According to DFT (r2SCAN), LaMg3Sn2 (space group C2/m) has an electrons per atom (filled shells, Sn 5p) of 3.7 and a band centre from the Fermi level (filled shells, Sn 5p) of -2.71 eV.
At the r2SCAN+rVV10 level, triclinic C10H7F2MnO2 (space group P-1, no. 2) shows an electrons per atom (filled shells, O 2p) of 4.4, a band centre from the valence band top (filled shells, O 2p) of -6.18 eV, an electrons per atom (filled shells, F 2p) of 5.1 and a band centre from the valence band top (filled shells, F 2p) of -6.76 eV.
According to DFT (r2SCAN), rhombohedral ScAgS2 (space group R3m, no. 160) has an electrons per atom (filled shells, Ag 4d) of 9.9, a band centre from the valence band top (filled shells, Ag 4d) of -2.83 eV, an electrons per atom (filled shells, Sc 3d) of 1.6, an electrons per atom (filled shells, S 3p) of 4.9 and a band centre from the valence band top (filled shells, S 3p) of -2.54 eV.
At the r2SCAN+rVV10 level, BaZrP (space group P4/nmm) shows an electrons per atom (filled shells, Ba 5p) of 6.0, a band centre from the Fermi level (filled shells, Ba 5p) of -14.15 eV, an electrons per atom (filled shells, Zr 4d) of 3.3, a band centre from the Fermi level (filled shells, Zr 4d) of -1.74 eV, an electrons per atom (filled shells, P 3p) of 4.3 and a band centre from the Fermi level (filled shells, P 3p) of -3.08 eV.
At the DFT (r2SCAN) level, hexagonal Al4Pd6La (space group P-6m2, no. 187) shows an electrons per atom (filled shells, La 5d) of 2.1, a band centre from the Fermi level (filled shells, La 5d) of -2.53 eV, an electrons per atom (filled shells, La 4f) of 0.2, a band centre from the Fermi level (filled shells, La 4f) of -2.24 eV, an electrons per atom (filled shells, Pd 4d) of 9.3 and a band centre from the Fermi level (filled shells, Pd 4d) of -3.57 eV.
According to r2SCAN+rVV10, monoclinic C5H4O2N2 (space group P2_1/m, no. 11) has an electrons per atom (filled shells, N 2p) of 3.7 and a band centre from the valence band top (filled shells, N 2p) of -3.72 eV.
At the DFT (r2SCAN) level, Cs3Na2ScF9 (space group P-3m1) shows an electrons per atom (filled shells, Cs 5p) of 5.9, a band centre from the Fermi level (filled shells, Cs 5p) of -4.27 eV, an electrons per atom (filled shells, Sc 3d) of 1.0, a band centre from the Fermi level (filled shells, Sc 3d) of -1.73 eV, an electrons per atom (filled shells, F 2p) of 5.7 and a band centre from the Fermi level (filled shells, F 2p) of -1.04 eV.
According to DFT (r2SCAN), trigonal WSnCaO6 (space group P-31c, no. 163) has an electrons per atom (filled shells, O 2p) of 5.0 and a band centre from the valence band top (filled shells, O 2p) of -1.92 eV.
According to r2SCAN+rVV10, cubic Bi3Pd (space group Im-3, no. 204) has an electrons per atom (filled shells, Pd 4d) of 9.3, a band centre from the Fermi level (filled shells, Pd 4d) of -3.61 eV, an electrons per atom (filled shells, Bi 6s) of 1.8, a band centre from the Fermi level (filled shells, Bi 6s) of -11.04 eV, an electrons per atom (filled shells, Bi 6p) of 3.1 and a band centre from the Fermi level (filled shells, Bi 6p) of -2.86 eV.
According to DFT (r2SCAN), monoclinic RhCoTi2As2 (space group Pm, no. 6) has an electrons per atom (filled shells, As 4s) of 1.6, a band centre from the valence band top (filled shells, As 4s) of -11.77 eV, an electrons per atom (filled shells, As 4p) of 3.9 and a band centre from the valence band top (filled shells, As 4p) of -3.97 eV.
According to DFT (r2SCAN), cubic AlMgLaCa (space group F-43m, no. 216) has an electrons per atom (filled shells, La 5d) of 2.8, a band centre from the Fermi level (filled shells, La 5d) of -1.58 eV, an electrons per atom (filled shells, La 4f) of 0.1, a band centre from the Fermi level (filled shells, La 4f) of -0.78 eV, an electrons per atom (filled shells, Al 3p) of 2.8 and a band centre from the Fermi level (filled shells, Al 3p) of -1.38 eV.
According to DFT (r2SCAN), Sc4IrPt3 (space group Pmmm) has an electrons per atom (filled shells, Sc 3d) of 1.8, a band centre from the Fermi level (filled shells, Sc 3d) of -3.12 eV, an electrons per atom (filled shells, Ir 5d) of 8.1, a band centre from the Fermi level (filled shells, Ir 5d) of -3.02 eV, an electrons per atom (filled shells, Pt 5d) of 9.0 and a band centre from the Fermi level (filled shells, Pt 5d) of -3.86 eV.
According to DFT (r2SCAN), tetragonal Zn3La4Si (space group P4/mmm, no. 123) has an electrons per atom (filled shells, Si 3p) of 2.8 and a band centre from the Fermi level (filled shells, Si 3p) of -1.71 eV.
According to r2SCAN+rVV10, monoclinic CuBiSe3 (space group C2/m, no. 12) has an electrons per atom (filled shells, Bi 6s) of 2.0, a band centre from the Fermi level (filled shells, Bi 6s) of -11.06 eV, an electrons per atom (filled shells, Bi 6p) of 2.3, an electrons per atom (filled shells, Cu 3d) of 9.6, a band centre from the Fermi level (filled shells, Cu 3d) of -3.00 eV and an electrons per atom (filled shells, Se 4p) of 4.5.
At the r2SCAN+rVV10 level, trigonal U2H2BrCl3 (space group P3m1, no. 156) shows an electrons per atom (filled shells, Br 4p) of 5.2, a band centre from the valence band top (filled shells, Br 4p) of -4.47 eV, an electrons per atom (filled shells, Cl 3p) of 5.3 and a band centre from the valence band top (filled shells, Cl 3p) of -5.36 eV.
At the DFT (r2SCAN) level, TiIr4Zn2Ge (space group P4/mmm) shows an electrons per atom (filled shells, Ti 3d) of 2.9, a band centre from the Fermi level (filled shells, Ti 3d) of -3.48 eV, an electrons per atom (filled shells, Ir 5d) of 8.2, a band centre from the Fermi level (filled shells, Ir 5d) of -3.67 eV, an electrons per atom (filled shells, Zn 3d) of 10 and a band centre from the Fermi level (filled shells, Zn 3d) of -7.91 eV.